Calculated properties

Formula  Space group  Case  Theory  Remark  Result
In₅Ni₂  #139  at p = 8 GPa  vdW-DF-cx  doubtful  DOS within ~0.2 eV of EF 0.409 states/eV per atom
Mo₃WN₄  #10  biaxially strained by +2.4% in the (010) plane  DFT-PBEsol  -  DOS within ~0.2 eV of EF 0.495 states/eV per atom; strain energy Es 26.84 meV atom⁻¹; average in-plane normal stress (+ tensile, − compressive) 17.69 GPa
WN  #194  -  DFT-PBE  -  DOS within ~0.2 eV of EF 0.397 states/eV per atom; ⟨vF⟩ 8.003 10⁵ m/s
Cu₂AgCo  #123  at p = 2.5 GPa  DFT-PBE  -  DOS within ~0.2 eV of EF 0.797 states/eV per atom; spin polarisation near the Fermi level -67.27 %; largest single-site spin moment (m_max) 1.622 Bohr magnetons